Compound; Symmetry; System; Theory; Remark; Result
Lu2Si2O7; P21/c; (010) surface, 5.3 Å film; SevenNet-l3i5 (machine-learned potential); -; surface energy σ 1.08 J m-2
PdCu4Zn5; P4/mmm; (110) surface, 6.3 Å film; r2SCAN; -; N(E) within ~0.2 eV of EF 0.312 states/eV per atom
Hf5Zr3S4; Cm; -; r2SCAN; doubtful: the average over energy may be far from the value at the Fermi level itself, and can even change the other way; N(E) within ~0.4 eV of EF 0.450 states/eV per atom
HfTaS2Se2; -; Ti substituting for Hf in a sheet, 1 in 6; r2SCAN; -; "a-axis length 3.551 Å; lattice constant b 6.177 Å; vertical height h between the lowest and highest atoms 3.191 Å; average distance from the dopant site to its 6 nearest neighbors 2.546 Å; ΔA_atom/A_atom -0.575 %"
TiIrSi; Pnma; neutral Ti vacancy, 24-atom cell; r2SCAN+D3(BJ)-ATM; doubtful: the average over energy may be far from the value at the Fermi level itself, and can even change the other way; N(E) within ~0.4 eV of EF 0.555 states/eV per atom
Mg2Cd5STe6; Cm; Se(Te) center (site 5 of 6), 1-in-12 replacement; PBEsol; -; "calculated largest energy gap near the Fermi level 0.799 eV; calculated energy gap between occupied and unoccupied states 0.799 eV"
MgAg2SnTe4; I-42m; -; PBEsol; -; formation enthalpy -0.26 eV/atom
Cd6SSeTe4; Cm; -; PBEsol; -; "a-axis length 23.16 Å; lattice constant b 4.463 Å; c 7.284 Å"